Simulation summary

## monoclinic Sc4Ta2C5 (#8), dilute limit of O doping
r2SCAN meta-GGA results
enthalpy of solution of O substituting for C: -6.42 eV
E_sol(O_C) at the solubility limit: 0.39 eV
O_C defect relaxation volume ΔV_rel: -3.5 Å3

## ScHf2TaC4 (P4/mmm), dilute O solute
r2SCAN meta-GGA results
enthalpy of solution of O substituting for C: -7.46 eV
E_sol(O_C) at the solubility limit: -0.79 eV
O_C defect relaxation volume ΔV_rel: -2.2 Å3

## monoclinic Ti4Ta2C5 (#12), dilute limit of O doping
r2SCAN meta-GGA results
enthalpy of solution of O substituting for C: -4.92 eV
E_sol(O_C) at the solubility limit: 0.53 eV
O_C defect relaxation volume ΔV_rel: -1.0 Å3

## Nb7C6 (R-3), dilute O solute
r2SCAN meta-GGA results
enthalpy of solution of O substituting for C: -1.91 eV
E_sol(O_C) at the solubility limit: 1.64 eV
O_C defect relaxation volume ΔV_rel: -1.5 Å3

## monoclinic Sc3TaC3 (#11), dilute limit of O doping
r2SCAN+rVV10 results
enthalpy of solution of O substituting for C: -7.03 eV
E_sol(O_C) at the solubility limit: -0.02 eV
O_C defect relaxation volume ΔV_rel: -3.4 Å3

## trigonal Y2C (#164), dilute limit of O doping
r2SCAN meta-GGA results
enthalpy of solution of O substituting for C: -6.52 eV
E_sol(O_C) at the solubility limit: 0.11 eV
O_C defect relaxation volume ΔV_rel: -8.0 Å3